crystal & space group & method & remark & calculated bandgap energy [eV] \\
\hline
Au1 C1 Mn1 Sc2 & P4/mmm & DFT-LDA & not the ground state & 0.00 \\
Bi4 Hf2 Pd4 Ti1 & Pm & HSE & - & 0.00 \\